Simulation summary

Crystal & Symmetry & Case & Functional & Remark & Result \\
\hline
orthorhombic Cr3C2 (chrome carbide) & Cmcm & Cu incorporated on the Cr sublattice (site 1 of 2), 1/18 substitution & HSE & - & substitution energy 1.21 eV \\
trigonal Hf4In2BN & P-3m1 & Al incorporated on the B sublattice, 1/4 substitution & HSE & - & density of states within about 0.4 eV of the Fermi level 0.351 states/eV per atom \\
tetragonal CuZrP2 & P4/nmm & (100) surface, 8.9 Å thin film & HSE & doubtful & density of states within about 0.2 eV of the Fermi level 0.291 states/eV per atom \\
tetragonal TmFe2Si2 & I4/mmm & (100) surface, 3.9 Å thin film & GGA-PBEsol & - & mean distance to the nearest neighbour 2.401 Å; distance between the film's outermost nuclei 2.564 Å; shortest distance between two atoms 2.320 Å \\
monoclinic Be4SiC3N8 & C2 & - & r²SCAN & - & volume 6.7 Å³/atom \\
tetragonal SrCaIr2Si2 & P4mm & neutral missing Si atom (site 1 of 2), 24-atom supercell & vdW-DF-cx & - & density of states within about 0.4 eV of the Fermi level 0.513 states/eV per atom \\
scheelite-type ScVO4 & I41/a & Re substituting for V, 1 in 8 & HSE & doubtful: two programs disagree under PBEsol & substitution energy 4.35 eV \\
tetragonal Mg3Sc4Hf & P4/mmm & neutral missing Sc atom (next to 4 Hf, 4 Mg and 4 Sc), 32-atom cell, chemical potentials of the pure elements & HSE & doubtful: it includes the strain energy of another functional's geometry & defect formation energy 2.02 eV \\
Ce2In & - & (11-20) film, about 8 Å thick, with La for the outermost Ce & GGA-PBEsol & - & work function 3.16 eV \\
orthorhombic BrCl (bromine chloride) & Cmcm & - & GW (G₀W₀@r2SCAN) & - & calculated widest gap near the Fermi level 3.877 eV; calculated gap between filled and empty levels 3.877 eV \\
monoclinic MnCoPt2Ni2 & P2/m & (001) surface, 6.3 Å thin film & GGA-PBEsol & - & surface energy 1.64 J/m2 \\
monoclinic Pb6CdSnS8 & P2/m & neutral Sn self-interstitial, 32-atom supercell & GGA-PBEsol & - & calculated gap between filled and empty levels 0.000 eV \\
cubic Ti3GaC & Pm-3m & neutral missing Ga atom, 40-atom supercell & r2SCAN+SOC & - & density of states within about 0.4 eV of the Fermi level 0.672 states/eV per atom \\
orthorhombic AlGa2N3 & Cmc21 & (100) surface, 14.2 Å thin film & MACE-MPA-0 (machine-learned potential) & - & surface energy 1.60 J/m2 \\
monoclinic Ca5MnP4 & Cm & (010) surface, 4.0 Å thin film & r²SCAN & not the ground state & surface energy 0.72 J/m2 \\
orthorhombic IrRh4Cu2 & Imm2 & - & GGA-PBEsol & - & density of states within about 0.4 eV of the Fermi level 1.192 states/eV per atom \\